First-principles data

PBE predicts that Ga2NAs [P3m1] (-0.5% biaxial strain in the (10-10) plane) has an atomic volume of 17.3 Å^3/atom.

PBE gives orthorhombic ZrGeO4 (zirconium orthogermanate) [Pmn21] a transverse elastic wave velocity in the polycrystal of 4.265 km s⁻¹ and a θD from elastic constants of 628.4 K.

PBEsol predicts that sinoite (disilicon dinitride oxide) (-2% (001) biaxial strain) has a maximum distance from O to its first-shell neighbors of 1.626 Å and a strain component in the direction normal to (001) of 0.367 %.

PBEsol predicts that InMnO3 [Pnma] has a ΔHf of -1.61 eV atom⁻¹.

PBEsol gives tetragonal intermetallic ScCd4 [I4/m] an atomic volume of 20.8 Å^3/atom.

r2SCAN gives rhombohedral AgNbO3 (silver metaniobate) [R3c] an E − E(Pm-3m) of -28.94 meV/atom.

PBEsol gives rhombohedral Pt4Bi7Sb (platinum bismuth antimonide) [R3] a ΔHf of -0.27 eV atom⁻¹.

RPBE gives trigonal In2Ga3YN6 (indium gallium yttrium nitride) [P3m1] a CBM effective mass of 0.12 m₀.

PBEsol gives tetragonal ordered BaZr0.5Ti0.5O3 [P4/mmm] (P = 4 GPa) an atomic volume of 13.3 Å^3/atom.

PBEsol predicts that trigonal intermetallic TiIrAl [P3m1] has an atomic volume of 14.9 Å^3/atom.

PBE0@PBE predicts that trigonal Cd2In2O5 (cadmium indium oxide) [P-3m1] (P = 4 GPa) has a computed VBM–CBM gap of 2.25 eV.

r2SCAN predicts that fluorite-type CoSi2 [Fm-3m] (-1.5% biaxial strain in the (111) plane) has a mean density of states in a window of roughly ±0.2 eV centred on EF of 0.316 states/eV per atom, a mean carrier speed at the Fermi energy of 7.942 10⁵ m/s and an avg. in-plane stress (+ = tension) of -5.662 GPa.

PBEsol gives InGa2B2P5 [I-4m2] (+1% biaxial strain in the (001) plane) an atomic volume of 17.4 Å^3/atom.

LDA predicts that rhombohedral Y2Sc2GaN5 (yttrium scandium gallium nitride) [R3m] has a computed direct gap Eg,dir of 1.020 eV.

PBE predicts that rhombohedral Sb2RuFeO6 [R3] (remark: doubtful) has a net spin moment of 0.37 Bohr magnetons per atom.

mBJ gives AlSbO4 [P3221] a CBM effective mass of 0.69 m₀.

PBEsol gives tetragonal ordered PbS0.5Te0.5 [P4/nmm] (P = 3 GPa) an atomic volume of 28.0 Å^3/atom.

PBE predicts that monoclinic ordered Sc0.375Ga0.25Al0.375N [Cm] has a computed direct gap Eg,dir of 1.633 eV.

PBEsol predicts that AgAlO2 [Pna21] (remark: doubtful) has a mean high-frequency relative permittivity of 4.467 and a direction-averaged n(0) of 2.114.

optB88-vdW predicts that cubic tripotassium bismuthide (remark: without LO-TO splitting) has a maximum zone-center phonon frequency (no LO-TO splitting) of 114 1/cm.

r2SCAN predicts that tetragonal K2GeBr6 [P4/mnc] has a ΔHf of -1.34 eV atom⁻¹.

MACE-MPA-0+D3(BJ) (machine-learned potential) gives hexagonal cadmium monosulfide (under uniaxial strain of +3% in the [11-20] direction, other dimensions fixed) a total energy per atom referenced to zero strain of 4.981 meV/atom and a tension-positive uniaxial stress of 2.087 GPa.

PBEsol predicts that orthorhombic intermetallic MgW [Cmmm] has a mean density of states in a window of roughly ±0.2 eV centred on EF of 0.554 states/eV per atom and a mean carrier speed at the Fermi energy of 5.075 10⁵ m/s.

GFN1-xTB (tight binding) predicts that GeSi2 [P-3m1] (+3.6% biaxial strain in the (0001) plane) (remark: without LO-TO splitting) has a maximum zone-center phonon frequency (no LO-TO splitting) of 406 1/cm.

PBEsol predicts that a nanosheet of Sn2PtS2Se4 (isotropic in-plane strain of +0.8%) has a conduction band minimum below the vacuum level of 4.74 eV.

PET-MAD-S 1.6 (machine-learned potential) gives monoclinic ordered Si0.5Ge0.125Sn0.375 [Cm] (uniaxially strained by -2% along [100]) an atomic volume of 25.4 Å^3/atom.

PBEsol gives orthorhombic TlInSeTe [Ima2] a lattice constant a of 6.936 Å, a lattice parameter b of 8.213 Å, a lattice constant c of 8.204 Å, a theoretical density of 7.473 g/cm3, a mean nearest-neighbour distance of 2.880 Å and a shortest Tl–X distance (X in the first shell) of 3.458 Å.

PBE gives monoclinic ordered Ge0.5Si0.5O2 [Cc] (-0.8% (001) biaxial strain) an atomic volume of 15.9 Å^3/atom.

PBEsol predicts that trigonal ordered Mg0.25Cd0.25Zn0.5O [P3m1] (uniaxially strained by +2.25% along [11-20]) has a mean transverse normal strain of -0.832 %.

PBE+D3(BJ) gives hexagonal ordered Na0.5Li0.5BaBi [P-62m] a CBM effective mass of 0.09 m₀.

PBE+D3(BJ) gives monoclinic Cd2Ti2P3Cl3 [C2/m] (P = 3 GPa) an atomic volume of 19.0 Å^3/atom.

In experiments on ZnF2 (P42/mnm), the density is 4.9 g/cm³ (tetragonal) and a = 4.703, c = 3.134 Å (rutile). PBEsol predicts that rutile zinc(II) fluoride has a theoretical density of 4.930 g/cm3, a mean nearest-neighbour distance of 2.027 Å, a lattice constant a of 4.718 Å, a lattice constant c of 3.128 Å and a mean bond length between the Zn site and its 6 nearest neighbours of 2.036 Å.